{"compound": "RbCaH2F", "space_group": "P4/mmm", "method": "N12", "bulk modulus [GPa]": 32}
{"compound": "Cd4Zn4S5Se3", "space_group": "R3m", "method": "PET-OMAD-S (machine-learned potential)", "bulk modulus [GPa]": 62}
{"compound": "ScAgZnAl", "space_group": "F-43m, No. 216", "method": "HSE06", "bulk modulus [GPa]": 92}
{"compound": "Hg5MgS4Te2", "space_group": "P3m1", "method": "MACE-MPA-0 (machine-learned potential)", "bulk modulus [GPa]": 41}
{"compound": "W3Cu", "space_group": "Pm-3n", "method": "PBEsol", "bulk modulus [GPa]": 287}
{"compound": "ZrRuC", "space_group": "P-62m", "method": "PBEsol", "bulk modulus [GPa]": 268}
{"compound": "Hf3Zr2S6Se4", "space_group": "P3m1", "method": "HSE06+D3(BJ)", "bulk modulus [GPa]": 45}
{"compound": "NbTiGe", "space_group": "I4/mmm, No. 139", "method": "SevenNet-l3i5 (machine-learned potential)", "bulk modulus [GPa]": 173}
{"compound": "Zr2CN4", "space_group": "P-3m1, No. 164", "method": "PBEsol", "bulk modulus [GPa]": 170}
{"compound": "PdCu4Sb", "space_group": "F-43m, No. 216", "method": "PBEsol", "bulk modulus [GPa]": 146}
{"compound": "zinc metasilicate", "space_group": "R3c, No. 161", "method": "rigid-ion Morse (force field)", "bulk modulus [GPa]": 190, "observed": "ZnSiO3 (ilmenite): bulk modulus = 216 GPa (K' assumed 4, static compression XRD)"}
{"compound": "Sc3Pd2Cu", "space_group": "P4/mmm, No. 123", "method": "HSE03", "bulk modulus [GPa]": 106}
{"compound": "BaCd2AgGe", "space_group": "I4mm, No. 107", "method": "PET-MAD-S 1.6 (machine-learned potential)", "bulk modulus [GPa]": 49}
{"compound": "TaNi2B4", "space_group": "Immm", "method": "PBEsol", "bulk modulus [GPa]": 290}
{"compound": "D019 titanium trialuminide", "method": "PET-OMAD-S (machine-learned potential)", "bulk modulus [GPa]": 96, "observed": "TiAl3 (tI8, I4/mmm): bulk modulus = 105.6 GPa (polycrystal, average of single-crystal constants)"}
{"compound": "MoRu2Si", "space_group": "P4/mmm", "method": "PET-OMAD-S (machine-learned potential)", "bulk modulus [GPa]": 274}